compound  space group  system  functional  mean atomic volume [Å³ per atom]
Al<sub>3</sub>Bi<sub>3</sub>In<sub>3</sub>P<sub>2</sub>Sb  Pmm2  -  DFT-r2SCAN  30
CdNiPt<sub>4</sub>  P4/mmm  -  MACE-MPA-0 (machine-learned potential)  15
La<sub>4</sub>NiO<sub>8</sub>  Cmmm  +0.5% uniaxial strain along [001]  DFT-PBEsol  13
Ge<sub>4</sub>MoNb<sub>4</sub>TaZr<sub>2</sub>  I4mm  -  N12  17